First-principles data

Formula  Space group  Functional  Result
KLiMn2Si4O12  C2/m  r2SCAN+U  mean K on-site force constant 21 N/m; mean Li on-site force constant 52 N/m; mean Mn on-site force constant 340 N/m; mean Si on-site force constant 751 N/m; mean O on-site force constant 333 N/m
BaAg2S2  P-3m1, #164  r²SCAN  mean Ag on-site force constant 29 N/m; mean Ba on-site force constant 80 N/m; mean S on-site force constant 81 N/m
ZrF4  P-1, #2  r²SCAN  mean Zr on-site force constant 420 N/m; mean F on-site force constant 139 N/m
ordered W0.5Mo0.5Te0.5Se1.5  P-6m2, #187  r2SCAN+rVV10  mean W on-site force constant 348 N/m; mean Mo on-site force constant 316 N/m; mean Te on-site force constant 182 N/m; mean Se on-site force constant 192 N/m
TiMoC2  R3m, #160  r²SCAN  mean Ti on-site force constant 300 N/m; mean Mo on-site force constant 454 N/m; mean C on-site force constant 274 N/m
Ca2Mg5Si8O22(OH)2  C2/m, #12  r²SCAN  mean Ca on-site force constant 133 N/m; mean Mg on-site force constant 187 N/m; mean H on-site force constant 292 N/m; mean Si on-site force constant 753 N/m; mean O on-site force constant 351 N/m
MgInRhO4  P4122  r²SCAN  mean Mg on-site force constant 176 N/m; mean In on-site force constant 276 N/m; mean Rh on-site force constant 514 N/m; mean O on-site force constant 226 N/m
TaRu3  Pm-3m, #221  r²SCAN  mean Ta on-site force constant 151 N/m; mean Ru on-site force constant 162 N/m
Cu(NH3)2Br  C2/c  r2SCAN+rVV10  mean Cu on-site force constant 176 N/m; mean N on-site force constant 815 N/m; mean H on-site force constant 258 N/m; mean Br on-site force constant 32 N/m
Ga2SeS2  I41md, #109  r2SCAN+rVV10  mean Ga on-site force constant 182 N/m; mean Se on-site force constant 120 N/m; mean S on-site force constant 162 N/m
Rb2UO4  I4/mmm, #139  r²SCAN  mean Rb on-site force constant 40 N/m; mean U on-site force constant 648 N/m; mean O on-site force constant 141 N/m
Ba3MgRhO6  R-3c, #167  r²SCAN  mean Ba on-site force constant 109 N/m; mean Mg on-site force constant 115 N/m; mean Rh on-site force constant 514 N/m; mean O on-site force constant 137 N/m